Task: estimate the r²SCAN+rVV10 result for Fm-3m Pt(100) on P63/mmc NiSb(10-11).
Answer: ideal work of separation (W_sep) 3.91 J/m^2, closest atomic contact across the interface 2.51 angstrom and ΔΦ (Pt relative to NiSb) 1.34 eV

Task: estimate the r²SCAN+rVV10 result for rhombohedral SmSI(0001)/monoclinic Te₂O₅(100).
Answer: ideal work of separation (W_sep) 0.381 J/m^2, closest atomic contact across the interface 2.29 angstrom and interfacial dipole energy -1.10 eV

Q: What does r²SCAN+rVV10 give for P63/mmc Co(10-11) on P-3m1 MgBe2N2(10-11) (remark: this method failed a lab check: work of separation)?
A: The ideal work of separation (W_sep) is 1.75 J/m^2.

Task: estimate the r²SCAN+rVV10 result for tetragonal In(110)/hexagonal LaZn₅(101̄0), fit 2.
Answer: ideal work of separation (W_sep) 1.90 J/m^2, closest atomic contact across the interface 2.60 angstrom and ΔΦ (In relative to LaZn₅) 0.0822 eV

Q: What does r²SCAN+rVV10 give for P42/mnm MgF2(100) on F-43m ZrCoBi(110)?
A: The ideal work of separation (W_sep) is 0.542 J/m^2, the closest atomic contact across the interface is 2.29 angstrom and the interfacial dipole energy is 0.174 eV.

Q: What does r²SCAN+rVV10 give for cubic LaRu₂(110)/cubic Au(111)?
A: The ideal work of separation (W_sep) is 2.87 J/m^2, the closest atomic contact across the interface is 2.72 angstrom and the ΔΦ (LaRu₂ relative to Au) is -2.55 eV.

Q: What does r²SCAN+rVV10 give for rhombohedral Bi₂Se₃(0001)/cubic SrF₂(111)?
A: The ideal work of separation (W_sep) is 0.282 J/m^2, the closest atomic contact across the interface is 3.45 angstrom and the interfacial dipole energy is -0.138 eV.

Q: What does r²SCAN+rVV10 give for cubic HfMo₂(111)/rhombohedral MnTiO₃(0001) (remark: this method failed a lab check: work of separation)?
A: The ideal work of separation (W_sep) is 3.41 J/m^2.

Task: estimate the r²SCAN+rVV10 result for cubic TiW(100) [bcc (100)]/monoclinic MgV₂O₆(001) (remark: this method failed a lab check: work of separation).
Answer: ideal work of separation (W_sep) 2.72 J/m^2

Task: estimate the r²SCAN+rVV10 result for monoclinic NbTe₂(201̄)/cubic Cu(110), fit 3.
Answer: ideal work of separation (W_sep) 1.37 J/m^2, closest atomic contact across the interface 2.46 angstrom and ΔΦ (NbTe₂ relative to Cu) 0.469 eV

Task: estimate the r²SCAN+rVV10 result for Fm-3m PbS(110) on Pnma BaI2(101).
Answer: ideal work of separation (W_sep) 0.458 J/m^2, closest atomic contact across the interface 3.04 angstrom and interfacial dipole energy -0.421 eV

Task: estimate the r²SCAN+rVV10 result for a film of In(101) on Ga-ended Ti₂GaC(0001).
Answer: separation work 1.43 J/m^2, work of adhesion Wad (at most 2γ_metal) 1.03 J/m^2, contact angle (CA) 0 ° and film–substrate separation 2.49 angstrom